Calculated properties

Task: estimate the r2SCAN-D4//ωB97X-D3(BJ) result for Br + AlH(CH3)2 → HBr + AlH(CH2)(CH3) (abstraction, gas phase).
Answer: enthalpy change from reactants to products at 298 K 28.9 kJ/mol

Task: estimate the rev-vdW-DF2 result for the decomposition of surface-bound SiCl2F to surface-bound SiCl2 and F on Si-terminated ZrSi2(021) (c < a < b) (remark: this method missed its lab check).
Answer: E_a from the adsorbed reactant 0.88 eV

Q: What does HSE06 on r2SCAN geometries give for an O atom (bonded to 2 Ga and 1 Zn at 1.81 to 1.96 Å) in non-crystalline Ga-Zn oxide of metal composition Ga:Zn = 2:1 (pristine, quenched model 3) (remark: such values missed their lab check; a learned potential made the glass)?
A: The ¹⁷O quadrupolar coupling constant C_Q is 5.04 MHz.

Task: estimate the HSE06 result for a vacancy of Si next to interstitial H in α-quartz SiO2 (space group P3221) (in its lowest form at each charge) (remark: the supercell may bias an open shell's anisotropy; depends on the cell's size; not checked against measurements).
Answer: biaxial strain coefficient of the formation energy, (001) plane, tensile strain positive, charge state q = 0 -43 meV/%, dE_f/dε for uniaxial stress ∥ [100] (ε > 0 in tension, q = 0, min. over orientations) -73 meV/% and maximum ∂E_form/∂ε over orientations, uniaxial tension along [100] with lateral relaxation, charge state 0 60 meV/%

Task: estimate the TASK result for oxygen vacancy (V_O) in the vicinity of the HfO2/GaN(0001) interface (3.7 Å into amorphous HfO2 from interface 1 (Ga face, (0001), of GaN), site bonded to 3 Hf) (remark: one site in one model; one charge is only metastable; the glass itself may hold the carrier; includes a wider rearrangement of the stack; not converged with the cell's size; a lower structure may be missing; the same calculation in HSE06 missed its lab check).
Answer: ε(+2/+1) − E_VBM, GaN 3.51 eV

Q: What does HSE06 on r2SCAN+rVV10 geometries give for N-doped Pca2₁ ZrO2 with N substituting on 3.12% of the anion sublattice and compensating O vacancies on 1.56% of O sites ((111) film at -2% biaxial strain (Zr32O61N2 cell), homogeneous polar-to-reversed-polar path via tetragonal symmetry)?
A: The computed electronic band gap (at the transition state) is 4.71 eV.

Task: estimate the LAK on r2SCAN geometries result for a hydroxyl's H at interstitial H (charge +1) in amorphous Ga-Zn oxide (Ga:Zn = 1:2) (remark: such values missed their lab check, which had only other elements; a learned potential made the glass; most sites include a lasting rearrangement of the glass).
Answer: avg. absolute ²H QCC (C_Q, 27 sites) 0.235 MHz, ²H quadrupole coupling e²qQ/h (C_Q), smallest magnitude among 27 sites 0.117 MHz, largest ²H NMR quadrupolar coupling magnitude C_Q in a set of 27 sites 0.294 MHz, standard deviation (1σ) of the magnitude of the ²H quadrupolar coupling constant C_Q over 27 sites 0.047 MHz, ²H C_Q magnitude (mean of the 7 sites on O bonded to 1 Ga and 1 Zn) 0.211 MHz and ²H C_Q magnitude (mean of the 6 sites on O bonded to 1 Ga and 2 Zn) 0.206 MHz

Task: estimate the rev-vdW-DF2 result for the reaction Rh(cod)Cp(g) + 23/2 O3(g) → Rh(s) + 13 CO2(g) + 17/2 H2O(g) (cod: 1,5-cyclooctadiene) (remark: this method missed its lab check, putting depositions too far uphill).
Answer: ΔE_rxn (electronic) -86.91 eV, free energy of reaction, ΔG_r, at 200 °C and a partial pressure of 1 bar for each gas -92.64 eV, free energy of reaction, ΔG_r, at 300 °C and a partial pressure of 1 bar for each gas -93.93 eV and free energy of reaction, ΔG_r, at 400 °C and a partial pressure of 1 bar for each gas -95.21 eV

Task: estimate the rev-vdW-DF2//r2SCAN+rVV10 result for the reaction C2H5* → H* + C2H4(g) (β-hydride elimination; the group's β H atom goes to the Si atom that bore the alkyl) at the two atoms of one dimer (Si-C2H5 and Si-H) on otherwise H-covered 3C-SiC(001)-2×1 (surface cell area 1.52 nm²) (remark: not checked against measurements; a lower path may exist; other bonds change too).
Answer: activation energy E_a 3.46 eV and ΔE‡_rev (adsorbed products) 0.89 eV

Task: estimate the HSE06 on r2SCAN geometries result for a Zn atom (bonded to 4 O; 3.30 Å from the defect) at an O vacancy with one H 3.9 Å away (charge -1; as H on metal; the missing O was bonded to 3 Ga; the metals nearest to the vacant site are Ga at 1.3 Å, Ga at 1.5 Å, Zn at 1.8 Å, Zn at 3.2 Å and Zn at 3.3 Å) in non-crystalline Ga-Zn oxide of metal composition Ga:Zn = 1:1 (remark: such values missed their lab check; a learned potential made the glass; metals trap two of the electrons).
Answer: ⁶⁷Zn quadrupole coupling constant (C_Q) 16.7 MHz

Task: estimate the HSE06 result for Ti on Hf's site in HfZrO4 (space group Pc) (net spin 2 μB at charge +2 and 1 μB at charge +1) (remark: the same atoms are lower as another defect; such energies were too low in their lab check).
Answer: E_em^vert (e⁻ capture, initial q = +2) 3.88 eV

Q: What does harmonic transition-state theory on RPBE//rev-vdW-DF2 give for the decomposition of surface-bound IrF2 to surface-bound IrF and fluorine adatom on Ir(100)?
A: The log10 k_f(200 °C) in s⁻¹ is 10.8, the log10 k_f(300 °C) in s⁻¹ is 11.1, the log10 k_f(400 °C) in s⁻¹ is 11.3 and the log₁₀(k_−1/s⁻¹), reverse step, per site with θ = 1 for each reacting adsorbate, T = 300 °C is 6.8.